Simulation summary

formula & space group & functional & result \\
\hline
monoclinic MnTeSe4 & C2/m & r2SCAN+rVV10 & ⟨V_Bader⟩(Mn) 10.7 Å^3; ⟨V_Bader⟩(Te) 21.5 Å^3; ⟨V_Bader⟩(Se) 28.6 Å^3 \\
trigonal sodium cobalt iron fluoride (NaCoFeF6) & P-31c & r2SCAN+U & ⟨V_Bader⟩(Na) 8.3 Å^3; ⟨V_Bader⟩(Co) 9.3 Å^3; ⟨V_Bader⟩(Fe) 7.3 Å^3; ⟨V_Bader⟩(F) 15.0 Å^3 \\
tetragonal LaGeSi & I-4m2 & r²SCAN & ⟨V_Bader⟩(La) 22.9 Å^3; ⟨V_Bader⟩(Ge) 23.8 Å^3; ⟨V_Bader⟩(Si) 22.2 Å^3 \\
monoclinic C4H6CuN8 & P2_1/c & r2SCAN+rVV10 & ⟨V_Bader⟩(Cu) 9.8 Å^3; ⟨V_Bader⟩(C) 7.2 Å^3; ⟨V_Bader⟩(N) 17.8 Å^3; ⟨V_Bader⟩(H) 3.3 Å^3 \\
Ba5Bi5O13 & C2 & r²SCAN & ⟨V_Bader⟩(Ba) 24.8 Å^3; ⟨V_Bader⟩(Bi) 19.5 Å^3; ⟨V_Bader⟩(O) 15.4 Å^3 \\
monoclinic cadmium iridium fluoride (CdIr2F12) & C2/c & r²SCAN & ⟨V_Bader⟩(Cd) 13.7 Å^3; ⟨V_Bader⟩(Ir) 11.0 Å^3; ⟨V_Bader⟩(F) 14.3 Å^3 \\
orthorhombic lanthanum zinc germanide (La3Zn4Ge4) & Immm & r²SCAN & ⟨V_Bader⟩(La) 23.3 Å^3; ⟨V_Bader⟩(Zn) 17.4 Å^3; ⟨V_Bader⟩(Ge) 23.8 Å^3 \\
Sr6Ag2S & P21/c & r²SCAN & ⟨V_Bader⟩(Sr) 30.3 Å^3; ⟨V_Bader⟩(Ag) 66.4 Å^3; ⟨V_Bader⟩(S) 36.3 Å^3 \\
Pd8PtAl2 & C2/m & r²SCAN & ⟨V_Bader⟩(Pd) 16.1 Å^3; ⟨V_Bader⟩(Pt) 19.0 Å^3; ⟨V_Bader⟩(Al) 6.6 Å^3 \\
tetragonal calcium gold germanide (CaAu2Ge2) & I4/mmm & r²SCAN & ⟨V_Bader⟩(Ca) 14.6 Å^3; ⟨V_Bader⟩(Au) 24.2 Å^3; ⟨V_Bader⟩(Ge) 19.7 Å^3 \\
rhombohedral mercury indium bromide (HgIn3Br3) & R-3 & r2SCAN+rVV10 & ⟨V_Bader⟩(Hg) 34.5 Å^3; ⟨V_Bader⟩(In) 26.8 Å^3; ⟨V_Bader⟩(Br) 36.5 Å^3 \\
tetragonal bismuth tin telluride (BiSn4Te5) & I4/m & r2SCAN+rVV10 & ⟨V_Bader⟩(Bi) 29.3 Å^3; ⟨V_Bader⟩(Sn) 26.2 Å^3; ⟨V_Bader⟩(Te) 37.1 Å^3 \\